Computed values

r²SCAN+rVV10//rev-vdW-DF2 gives an adlayer of atomic Ni on Ni/Si-terminated NiSi(010) (axes b < a < c) (supercell area of 1.16 nm²) (remark: not checked against measurements; the surface itself rearranges) an average formation energy per adsorbate at a coverage of 3.5 nm⁻², relative to bulk Ni of -0.47 eV and an average formation energy per adsorbate at a coverage of 6.9 nm⁻², relative to bulk Ni of -0.32 eV.
transition-state theory on r²SCAN+rVV10 with PBEsol's prefactor gives a single Al adatom at a B step (with a triangular microfacet) of Hf(0001) (remark: this method missed its lab check on barriers; the slab's magnetism may be an artefact) a terrace hopping rate per path at 25 °C of 1e+08 s⁻¹, a terrace hopping rate per path at 100 °C of 9.1e+08 s⁻¹, a terrace hopping rate per path at 250 °C of 1.1e+10 s⁻¹ and a terrace hopping rate per path at 400 °C of 4.3e+10 s⁻¹.
ωB97X-D3(BJ) predicts that the post-reaction complex of the ligand exchange GeCl$_{3}$CH$_{2}$CH$_{3}$ + Zn(C$_{2}$H$_{5}$)$_{2}$ → GeCl$_{2}$(CH$_{2}$CH$_{3}$)$_{2}$ + Zn(C$_{2}$H$_{5}$)Cl in the gas phase (S = 0) has an entropy change from the isolated reactants at 298 K and 1 bar of -178.2 J/(mol K), a chlorine–zinc interatomic distance (shorter additional reactant–reactant bond) of 2.87 Å, a Mayer BO (Cl-Zn, shorter additional reactant–reactant bond) of 0.13, a Cl–Zn bond length for the longer additional bond between the two reactants of 2.89 Å, a Cl-Zn Mayer bond index for the longer of the additional bonds between the reactant fragments of 0.12 and a Hirshfeld charge of the first reactant fragment of -0.16 e.
r²SCAN+rVV10 predicts that the band of the bend of OH bonded to Si (the 2nd highest in wavenumber of 3 such; 2 modes per cell) at the reacting site after the step Si-O-H* + HfCl4 → Si-O-HfCl3* + HCl (earlier: SiCl4 binds at O-H and loses Cl as HCl, then H2O replaces the grafted group's Cl with OH, releasing HCl (three times)) on α-cristobalite SiO2(101) with 4.9 single silanols per nm² (1.6 nm² cell) (remark: the product may have lower forms) has a weight of the assigned motion in the band of 68 %.
r²SCAN with a full core hole predicts that an O atom (neighbours In at 2.06 Å (which has 5 O), In at 2.14 Å (5 O), In at 2.36 Å (6 O), In at 2.42 Å (6 O); 3.62 Å from the defect) at an O vacancy (charge +2; the missing O was bonded to 4 In; nearest metals In at 2.1 Å, In at 2.2 Å, In at 2.4 Å, In at 2.6 Å and In at 3.5 Å) in amorphous In-Ga-O with In:Ga = 3:1 (spectral broadening 1 eV, measured ZnO peak used as the energy calibration standard) (remark: not checked against measurements; a learned potential made the glass; the structure isn't a minimum in HSE06) has an O K-edge XANES peak height (absolute cross section, peak 1 of 4) of 1.20 Mb, an O K-edge XAS intensity at the top of peak 2 of 4 (as a cross section) of 0.71 Mb, an O K-edge XAS peak height (absolute cross section, 3rd of 4 peaks) of 0.63 Mb and an O K-edge absorption cross section at the 4th of 4 peaks of 0.41 Mb.
ωB97M-V/C-PCM//B3LYP-D4 gives the aqueous cleavage of the In-O bond of In(OH)2(H2O)-OIn(OH)2(H2O) (a cluster model of In2O3) by HF2⁻ with NH4⁺ (3 further explicit waters, etchant at 1 mol/L, its parts already together, a path on which the metal first binds the new group) (remark: this method missed its lab check; includes the metal's uptake of water; the metal may hold too few waters; forms with a further bridge, which can be much lower, were left out) a free energy of the pre-reaction complex with respect to the isolated reactants at 25 °C of -101.1 kJ mol⁻¹, a relative free energy ΔG of IM1 at 25 °C (bond still intact, new ligand other than water at the metal centre, separated reactants taken as zero) of -119.3 kJ mol⁻¹, a Gibbs free energy change ΔG on going from the separated reactants to the second TS (In–F bond formation) at 25 °C of -85.2 kJ mol⁻¹, a ΔG of the second intermediate vs. separated reactants (bond intact, new ligand other than H2O on the metal, 25 °C) of -128.6 kJ mol⁻¹ and a ΔG(TS3, In–O cleavage) vs. separated reactants at 25 °C of -87.4 kJ mol⁻¹.
r²SCAN+rVV10 predicts that Cl-covered Au(111) at a coverage of 1.1 Cl atoms/nm², starting from the clean surface (0.87 nm² supercell) (remark: from a provisional projection) has a mean Cl–Au pair ICOHP at the fcc adsorption site (added Cl coordinated by 3 Au) of -0.96 eV and an average Cl-Au bond order (ICOBI) for added Cl at an fcc hollow site bonded to 3 Au of 0.16.
ωB97M-V//ωB97X-D3(BJ) gives the gas-phase protolysis WO2Cl2 + CH3CH(CH3)OH → WO2(CH3CH(CH3)O)Cl + HCl an Eckart-barrier tunneling enhancement factor at the highest saddle point at 100 °C of 1.4, an Eckart-barrier tunneling enhancement factor at the highest saddle point at 200 °C of 1.2, an Eckart-barrier tunneling enhancement factor at the highest saddle point at 300 °C of 1.2 and an Eckart-barrier tunneling enhancement factor at the highest saddle point at 400 °C of 1.1.
HISS gives an O vacancy with added H and OH near the interface of SiO2 on Si(001) (model 3) (5.6 angstroms inside the SiO$_{2}$ (amorphous) from interface 1) (remark: one site in one model; a lower structure may be missing; not checked against measurements) a binding energy (positive if bound) relative to a free H atom and a free OH radical (charge 0 before and after) of 7.90 eV, a binding energy (positive if bound) relative to a free H atom and a free OH radical (Fermi level at mid-gap of Si) of 7.90 eV and a binding energy (positive if bound) relative to a free H atom and a free OH radical (Fermi level at the CBM of Si) of 7.90 eV.
harmonic transition-state theory on rev-vdW-DF2 predicts that the reaction Si2H6* + I* → SiH3SiH2* + HI* on Si-terminated HfSi(210) (axes b < c < a) (remark: this method missed its lab check on barriers; an adsorbate has partly split; the barrier may be too low, as DFT didn't follow the whole path; the barrier may be far too high, as the path may not begin at the reactant's lowest pose) has a log10(k$_{f}$/s⁻¹) at 200 °C, per site at unit coverages of -4.2, a log10(k$_{f}$/s⁻¹) at 300 °C, per site at unit coverages of -1.0, a log10(k$_{f}$/s⁻¹) at 400 °C, per site at unit coverages of 1.3 and a base-10 logarithm of the per-site reverse rate constant in s⁻¹ at 300 °C and unit coverages of 7.9.
PBEsol at r²SCAN's lattice gives the complex formed by a Si-for-Al substitution and a Li-for-Al substitution in w-AlN (charge state -1, C1 symmetry) a defect bond length d_Si-N (shortest) of 1.712 Å.
ωB97M-V//ωB97X-D3(BJ) predicts that the gas-phase dissociative electron attachment e⁻ + Zr(NMe2)3(O2CH) → Zr(NMe2)2(O2CH) + NMe2⁻ (remark: not checked against measurements) has a thermochemical threshold at 0 K of 3.31 eV.
PBEsol on r²SCAN geometries gives normal-density amorphous SiO$_{2}$ prepared by bond switching with a single W interstitial (cell average, taking the minimum-energy configuration from each cell) (remark: not checked against measurements; the glass is a bond-switching model) an ε(3+/2+) − E$_{v}$ of 0.60 eV.
HISS predicts that oxygen vacancy with incorporated hydrogen near the interface between amorphous SiO$_{2}$ and the amorphous InGaZnO$_{4}$ beneath it (5.6 angstroms inside the SiO$_{2}$ (amorphous) from interface 2) (remark: one site in one model; the passivant doesn't stay bonded at the defect; not checked against measurements) has a passivation reaction energy at the midgap Fermi level of amorphous InGaZnO$_{4}$, chemical potential set by H$_{2}$ molecules (negative if exothermic) of -0.21 eV.
r²SCAN+rVV10 on rescaled PBEsol geometries predicts that the Ag solute atom at the (111) surface of Ir in Fm$\bar{3}$m ((332) vicinal, no reconstruction, step B (close-packed, triangular microfacet), 12.5 Å terraces, 1 Ag/8.1 Å of step) (remark: this method missed its lab check) has an energy gain on moving from the preferred terrace site to the preferred step site (positive if more stable at the step) of 0.51 eV, a step energy change Δβ per unit length (Ag moved from terrace to step) of -62 meV/Å, a log₁₀(θ$_{step}$/θ$_{terrace}$) for the most favorable step and terrace sites in the dilute Boltzmann limit at 25 °C of 8.6, a log₁₀(θ$_{step}$/θ$_{terrace}$) for the most favorable step and terrace sites in the dilute Boltzmann limit at 200 °C of 5.4 and a log₁₀(θ$_{step}$/θ$_{terrace}$) for the most favorable step and terrace sites in the dilute Boltzmann limit at 400 °C of 3.8.
RPBE//rev-vdW-DF2 gives the reaction Al(N(CH3)2)Cl* → AlCl* + N(CH3)2* on Al/Cu-terminated η2-CuAl(001) (axes b < c < a) (remark: this method puts whole depositions too far uphill) a reaction energy with each species adsorbed separately of 0.64 eV.
transition-state theory on rev-vdW-DF2//r²SCAN+rVV10 predicts that the reaction H2O(g) → OH* + H* (dissociative adsorption; OH goes to the Ga atom and H to the As atom) at the two atoms of one dimer (bare Ga and bare As) on bare GaAs (001) face with the α variant of the centered 4×4 reconstruction (the block's central dimer, A$_{cell}$ = 1.28 nm²) (remark: r2SCAN+rVV10 missed its lab check on barriers) has a common logarithm of the barrier-crossing frequency per free site, in s⁻¹, from the gas at 1 Torr and 400 °C of -2.7, a common logarithm of the barrier-crossing frequency per free site, in s⁻¹, from the gas at 1 Torr and 550 °C of -1.7, a common logarithm of the barrier-crossing frequency per free site, in s⁻¹, from the gas at 1 Torr and 700 °C of -1.0, a log10 k (s⁻¹) for barrier crossing from the adsorbed state, 400 °C of 3.4, a log10 k (s⁻¹) for barrier crossing from the adsorbed state, 550 °C of 5.0 and a log10 k (s⁻¹) for barrier crossing from the adsorbed state, 700 °C of 6.0.
r2SCAN meta-GGA gives an ordered substitutional alloy with As occupying 1/8 of the P sites in indium phosphide InP in F$\bar{4}$3m (cell formula In$_{8}$P$_{7}$As, SG F$\bar{4}$3m, charge 0) a mean a-axis lattice parameter in terms of the host cell of 5.931 Å.
PBEsol ΔSCF on r²SCAN+rVV10 geometries predicts that a C atom (bonded to 3 H and Si; one of 3 alike) of intact adsorbed trimethyl(pyrrolidino)silane on pristine tungsten (110) substrate (0.88 nm⁻² coverage) (remark: not checked against measurements) has a core-level C 1s binding-energy shift (relative to C bonded to 3 H and Si in gaseous SiMe3(NC4H8), after adding the adsorbate-free surface's work function) of -0.49 eV.
LAK on r²SCAN geometries gives the 102 O atoms in amorphous Ga-Zn oxide (Ga:Zn = 5:1) (defect-free, quenched sample 8) (remark: such values missed their lab check; a learned potential made the glass) an average magnitude of the ¹⁷O quadrupole coupling constant C_Q over all O atoms of 4.52 MHz, a mean oxygen-17 quadrupolar coupling magnitude C_Q for the 84 atoms with 3 metal nearest neighbours of 4.87 MHz and a mean oxygen-17 quadrupolar coupling magnitude C_Q for the 16 atoms with 4 metal nearest neighbours of 2.68 MHz.
r2SCAN meta-GGA gives one added water molecule (whole or as two hydroxyls) in amorphous In-Ga oxide (In:Ga = 1:5) (Fermi level at the conduction band minimum, against water vapour) (remark: a learned potential made the glass; not checked against measurements, and a related check on crystals missed; without dispersion) a site-to-site standard deviation of the formation energy at void-adjacent sites for the dissociated form (two OH), q = 0 of 0.29 eV and a SD of ΔH$_{f}$ over void-adjacent sites, q = 0, molecule intact of 0.23 eV.
HSE06 + one-dimensional multiphonon theory predicts that the complex formed by a vacant Ga site and a S-for-O substitution in monoclinic Ga$_{2}$O$_{3}$ (CN(Ga site) = 4 O at 1.84 Å on average, CN(O site) = 3 Ga at 1.87 Å on average, total moment 0 μ_B in the +3 charge state and 1 μ_B in the +2 charge state) (remark: it has rearranged away from the named sites; the same atoms are lower as another defect; one charge is never the lowest (negative U); one vibration describes it poorly; from an extrapolated curve; near or past the s-wave limit, so it only shows fast capture; such values missed their lab check badly, and real capture can be far faster) has a direct multiphonon electron capture cross-section at 300 K, charge state +3 of 1.1e-13 cm², a direct multiphonon electron capture cross-section at 450 K, charge state +3 of 1.7e-13 cm², a direct multiphonon electron capture coefficient at 300 K for the defect in charge state +3 of 2.4e-06 cm³/s and an activation energy of the electron capture cross-section near 300 K, charge state +3 of 0.04 eV.
r²SCAN+rVV10 gives the band of the twist of NH2 bonded to Hf and Si (mixed with the rock of NH2 bonded to Hf and Si; the lower in wavenumber of 2 such; one mode per cell) at the reacting site after the step N-HfCl2(NH2)* + NH3 → N-HfCl(NH2)2* + HCl (earlier: HfCl4 binds at N-H and loses Cl as HCl, then NH3 replaces the grafted group's Cl with NH2, releasing HCl) on β-phase Si$_{3}$N$_{4}$ (0001) surface with areal densities of 6.0 NH$_{2}$/nm² and 6.0 NH/nm² (1.5 nm² surface cell) (remark: such values missed their lab check in r2SCAN+rVV10; the product may have lower forms) a ν̃_harm of 939 cm⁻¹ and a harmonic wavenumber with deuterium substituted for hydrogen of 744 cm⁻¹.
r²SCAN+rVV10 predicts that an initially bare amorphous Al$_{2}$O$_{3}$ slab with 5.4 O/nm² removed and 2 Br added in place of each (1.11 nm² supercell) (remark: a rebuilt layer, which a real surface needn't reach; from a provisional projection; one patch of a glass that a learned potential made; the slab may be too thin) has a mean Al–O back-bond ICOHP on the unmodified surface (bonds that stay intact, surface Al later lifted and bonded to 1 added Br) of -5.91 eV and an avg. intact Al-O back-bond ICOHP (after modification, lifted surface Al bonded to 1 added Br) of -5.56 eV.
r²SCAN + T-matrix and Boltzmann transport predicts that a Cu-for-B substitution in BN in F$\bar{4}$3m (q = -1, S = 1/2, n$_{def}$ = 1 × 10²⁰ cm⁻³, T = 300 K, RTA solution, no scattering by free electrons or holes) (remark: this method missed its lab check on dopants that give free carriers; the defect's scattering is probably a little low; leaves out scattering by the defect's spin or reorientation; rough, as its electronic state depends on the k-points; the force constants are rough) has a phonon frequency at 50% cumulative lattice thermal conductivity of 10 THz and a phonon mean free path (MFP) at which cumulative κ reaches 50% of the total of 70 nm.
RPBE gives TiSi$_{2}$ (Strukturbericht C54), (113) twin boundary, Co on Si site (areal solute density 1/0.72 nm⁻², indices referred to a cell with a < b < c) (remark: not checked against measurements; the fracture surfaces are metastable; a lower, rearranged form isn't counted; may depend strongly on the coverage) a Rice-Wang change in work of separation per solute atom, solute left in its as-cleaved position (negative if embrittling) of 0.85 eV.
HSE06 on r²SCAN geometries predicts that an In atom (bonded to 5 O; 3.65 Å from the defect) at interstitial H (charge -1; as H on metal; nearest metals In at 1.8 Å, Zn at 2.2 Å, In at 2.8 Å, In at 3.2 Å and In at 3.2 Å) in amorphous In-Ga-Zn oxide (In:Ga:Zn = 10:1:1) (remark: such values missed their lab check, which had only other elements; a learned potential made the glass; usually not the lowest form at this charge; includes a lasting rearrangement of the glass) has a quadrupole coupling constant C_Q of ¹¹⁵In of 340 MHz.
HISS gives interstitial molecular O$_{2}$ in amorphous gallium zinc oxide (Ga:Zn = 1:1) (adjacent to a void, where the 0 charge state is a spin-triplet O$_{2}$ molecule with one O coordinated to Zn at 2.36 Å and the other to no cation) (remark: a learned potential made the glass; not checked against measurements, and a related check on crystals missed; one site in one model) a correlation energy U including structural relaxation of 0.24 eV.
r²SCAN+rVV10//rev-vdW-DF2 gives the reaction H2O* → OH* + H* on Si-terminated IrSi(011) (axes b < a < c) precovered with 5.1 OH per nm² (1.57 nm² cell) (remark: the same calculation in rev-vdW-DF2 missed its lab check on clean surfaces' barriers; the layer rearranges into a higher form than its reference, and a lower one may exist) an activation energy of the reverse reaction from the separately adsorbed products of 1.15 eV.
optB86b-vdW predicts that a bilayer of GaSe-type In2SSe (S-In-In-Se from the bottom) on InSe in AbbA AccA stacking (registry given bottom first, anions in caps, strained to a shared lattice constant a) (remark: not checked against measurements) has an electrostatic potential difference (vacuum above minus vacuum below) of 240.7 mV.
ωB97X-D3(BJ) gives the gas-phase formation of W(NH$_{2}$)$_{4}$Br and HBr from W(NH$_{2}$)$_{3}$Br$_{2}$ and NH$_{3}$ by protonolysis an entropy of activation at 298 K with respect to the free reactants (doublet channel, 1 bar standard state) of -137.7 J/(mol K) and a ΔZPE‡ (doublet, relative to separated reactants) of -7.6 kJ mol⁻¹.
PBE0-D3(BJ)/SMD//B3LYP-D4 predicts that Si–H bond cleavage in SiH$_{2}$(OH)-H by HF in aqueous solution (associative attack at 1 molar etchant, with 3 more water molecules included explicitly) (remark: this method missed its lab check; in ωB97M-V/SMD it lies below a neighboring minimum, so is no barrier from that side) has a Gibbs energy change at 25 °C on going from the separated reactants to transition state 1 (Si-F formation accompanied by 2 H transfers) of 50.5 kJ mol⁻¹.